Compound; Space group; Method; Volume [Å³ per atom]
L21 MnCo2Al; -; PBEsol; 11.1
TaMo5Pt10; Immm; PET-OMAD-S (machine-learned potential); 15.1